HISS predicts that oxygen interstitial near the heterointerface of an amorphous HfO2 film on amorphous In2O3 (a-HfO2, 0.3 Å from interface 2, bonding 1 Hf + 2 O (charge +2) / 3 Hf (charge -2), EF = Ev of a-In2O3, vs. the O2 molecule) (remark: one site in one model; includes a wider rearrangement of the stack; its depth differs with its charge; not checked against measurements) has an E_f (q = -2) of 4.94 eV. RPBE//rev-vdW-DF2 predicts that CHOH* on Ir(111) with C5H5 preadsorbed at 1.9 nm⁻² (surface cell area 1.61 nm²) (remark: the same calculation in rev-vdW-DF2 missed its lab check on clean surfaces; the layer has a lower arrangement that the search missed) has a formation energy relative to CH4(g), H2O(g) and H2(g) of 1.91 eV. optB88-vdW//rev-vdW-DF2 gives PF2 adsorbed on Al-terminated Ni2Al3(10-11) (remark: the same calculation in rev-vdW-DF2 missed its lab check; some starts fell apart, so it may be short-lived) a formation energy relative to HF(g), PH3(g) and H2(g) of -2.01 eV. hybrid DFT (HSE06) gives substitutional C on the Si site near the SiO2/4H-SiC(11-20) interface (0.6 Å into the amorphous SiO2 from interface 2, at a site bonded to 1 C + 3 O, Fermi level at the VBM of 4H-SiC, against graphite and Si) (remark: one site in one model; involves a charge that breaks a bond of the interface's own; its depth differs with its charge; not checked against measurements) an E_f (q = -2) of 10.73 eV. r2SCAN+rVV10//rev-vdW-DF2 predicts that atomic N adsorbed on Ru(0001) precovered with 1.3 dmpd per nm² (1.59 nm² cell, dmpd: 2,4-dimethylpentadienyl) (remark: the same calculation in rev-vdW-DF2 missed its lab check on clean surfaces) has a formation energy (reference species: NH3(g), H2(g)) of -0.39 eV. DFT (r2SCAN) gives amorphous gallium zinc oxide (1:1 Ga:Zn) with one O replaced by Cl (site-averaged, Fermi level at the conduction band minimum (n-type limit), ½Cl2 and ½O2 references) (remark: a learned potential made the glass; not checked against measurements) an E_f (q = +1) of 1.92 eV. hybrid DFT (HSE06) gives interstitial Zn near the interface of amorphous SiO2 on amorphous InGaZnO4 (model 2) (0.7 Å into the amorphous SiO2 from interface 1, bonded to 4 O at charge +2, bonded to 4 O at charge 0, Fermi level at the VBM of amorphous InGaZnO4, against hcp Zn) (remark: one site in one model; a hybrid's energy for a metal is a doubtful reference; not checked against measurements) an E_f (q = +1) of -2.16 eV. HSE06+D3(BJ) gives an O vacancy near the interface of amorphous Al2O3 on monolayer MoS2 (2.6 Å into the amorphous Al2O3 from interface 2, at a site bonded to 3 Al, Fermi level at the VBM of monolayer MoS2, against O2 molecules) (remark: one site in one model; a nearby site is lower; a lower state of another sort isn't counted; not converged with the cell's size; a lower structure may be missing; not checked against measurements) an E_f (q = +2) of 2.37 eV. rev-vdW-DF2 predicts that Cu(cyclo[CH2CH2CHCHCH2CHCHCH])(hfac) adsorbed on Al/Cu-terminated η2-CuAl(001) (axes b < c < a) (hfac: hexafluoroacetylacetonate) (remark: this method missed its lab check; close to its periodic image, so may depend on the cell's size) has an E_form (ref. Cu(s), CH4(g), H2O(g), HF(g), H2(g)) of 14.58 eV. hybrid DFT (HSE06) gives O interstitial (O_i) near the interface, o-Hf0.5Zr0.5O2(100) on a-SiO2 (1.0 Å into the amorphous SiO2 from interface 2, bonded to 1 O at charge +2, bonded to 1 Hf + 1 Si at charge -2, Fermi level at the VBM of orthorhombic Hf0.5Zr0.5O2, against O2 molecules) (remark: one site in one model; not checked against measurements) an E_f (q = 0) of 1.00 eV. hybrid DFT (HSE06) predicts that a Si vacancy near the relaxed Si0.5Ge0.5(001)/SiO2 interface (depth 4.9 Å in Si0.5Ge0.5 from interface 2, site bonded to 2 Ge and 2 Si, EF at VBM of Si0.5Ge0.5, relative to Si) (remark: one site in one model; not checked against measurements) has an E_f (q = 0) of 2.80 eV. HISS gives O_i in a-In-Zn-O (In:Zn = 2:1) (site hosting a peroxo group at defect charge 0, each O bound to two In (2.21, 2.37 Å for one and 2.18, 2.18 Å for the other), Fermi level at the bottom of the conduction band, with respect to 1/2 O2) (remark: a learned potential made the glass; not checked against measurements, and a related check on crystals missed; one site in one model; includes a lasting rearrangement of the glass) an E_f (q = 0) of 0.48 eV and an E_f (q = -2) of -1.65 eV.